1. Pb5Sn3Se8 (P2/m), neutral Se-on-Pb antisite (site 3 of 3), 32-atom cell, from the pure elements: GGA-PBE (remark: doubtful: it includes the strain energy of another functional's geometry) formation energy 2.12 eV
2. cubic Laves phase SrPd$_2$, $\mathrm{N_{i}}$[0] defect, 24-atom cell, Pd-rich: r²SCAN (remark: doubtful: it includes the strain energy of another functional's geometry) formation energy 1.16 eV
3. Si2CGe (Cm), neutral Ge vacancy (site 2 of 3), 36-atom cell, from the pure elements: GGA-PBEsol (remark: doubtful) formation energy 0.97 eV
4. InGaSbBi (R3m), $\mathrm{V_{In}}$[0] defect, 28-atom cell, from the pure elements: GGA-PBEsol formation energy 0.84 eV
5. SnGeC2, neutral C vacancy (next to 2 Ge and 1 Sn) in a sheet, 32-atom cell, from the pure elements: MACE-MPA-0 (machine-learned potential) formation energy -0.50 eV
6. NbS$_2$ (P6$_3$/mmc), $\mathrm{N_{i}}$[0] defect, 24-atom cell, Nb-rich: r2SCAN+rVV10 (remark: doubtful: it includes the strain energy of another functional's geometry) formation energy 1.38 eV
7. HfSnS$_2$Se$_2$ (Pm), $\mathrm{Se_{Sn}}$[0] defect, 24-atom cell, from the pure elements: PET-OMAD-S+D3(BJ) (machine-learned potential) formation energy 1.47 eV
8. In$_3$Ga$_3$As$_5$Sb (P3m1), $\mathrm{V_{Ga}}$[0] defect (site 1 of 3), 36-atom cell, from the pure elements: r2SCAN+D4 (remark: doubtful: it includes the strain energy of another functional's geometry) formation energy 3.50 eV
9. Al$_{10}$Sb$_5$PAs$_4$ (P1), $\mathrm{Al_{i}}$[0] defect, 40-atom cell, from the pure elements: r2SCAN+rVV10 (remark: doubtful: it includes the strain energy of another functional's geometry) formation energy 2.88 eV
10. YAuPb (F-43m), neutral Au-on-Y antisite, 24-atom cell, from the pure elements: PET-MAD-S 1.6 (machine-learned potential) formation energy 3.65 eV
11. SnGe2SiO8 (C2/m), neutral O interstitial, 36-atom cell, from the pure elements: SCAN (remark: doubtful: it includes the strain energy of another functional's geometry) formation energy 2.68 eV
12. GaN (P6$_3$mc), $\mathrm{V_{N}}$[0] defect, under +4.5% of biaxial strain in the (0001) plane, 36-atom cell, N-rich: PET-OMat-S (machine-learned potential) formation energy 2.75 eV
13. NbSe2 (P63/mmc), neutral Nb interstitial, 36-atom cell, Nb-rich: DFT-LDA (remark: doubtful: it includes the strain energy of another functional's geometry) formation energy -0.95 eV
14. Ga2CS (R3m), neutral H interstitial, 28-atom cell, from the pure elements: MACE-MPA-0 (machine-learned potential) formation energy -0.16 eV
15. α-Ga$_2$O$_3$, $\mathrm{V_{O}}$[0] defect, 40-atom cell, O-rich: MACE-MPA-0 (machine-learned potential) formation energy 4.85 eV
16. PbCdTe$_2$ (R-3m), $\mathrm{Pb_{i}}$[0] defect, 28-atom cell, from the pure elements: PET-OMAD-S (machine-learned potential) formation energy 1.01 eV
17. Ga2AlP2As (P3m1), neutral As vacancy, 24-atom cell, from the pure elements: GGA-PBE (remark: doubtful: it includes the strain energy of another functional's geometry) formation energy 3.26 eV
18. WMo2Ge6 (C2/m), neutral Mo-on-Ge antisite (next to 5 Ge and 5 Mo), 27-atom cell, from the pure elements: GGA-PBEsol formation energy 2.33 eV
19. Ba$_2$CuScO$_4$ (P4/mmm), $\mathrm{Sc_{i}}$[0] defect, 32-atom cell, from the pure elements: SevenNet-l3i5 (machine-learned potential) formation energy 1.16 eV
20. hexagonal ThNa2F6 (P-62m, No. 189), neutral O_i, 27 atoms per supercell, pure elements as reference: r2SCAN+rVV10 (remark: doubtful: it includes the strain energy of another functional's geometry) formation energy 2.35 eV
21. HfTiSi$_2$O$_8$ (I-4m2), $\mathrm{V_{Si}}$[0] defect (site 1 of 2), 36-atom cell, from the pure elements: RPBE (remark: doubtful: it includes the strain energy of another functional's geometry) formation energy 13.88 eV
22. SnGeSi$_{10}$ (P1), $\mathrm{V_{Si}}$[0] defect (site 7 of 10), 24-atom cell, from the pure elements: GGA-PBEsol (remark: doubtful: it includes the strain energy of another functional's geometry) formation energy 1.79 eV
23. CuAl$_7$ (C2/m), $\mathrm{V_{Al}}$[0] defect (site 4 of 4), 24-atom cell, Al-rich: PET-OMat-S (machine-learned potential) formation energy 0.57 eV
24. SrCd (Pm-3m), neutral Sr vacancy, 32-atom cell, Sr-rich: PET-OMAD-S (machine-learned potential) formation energy 2.00 eV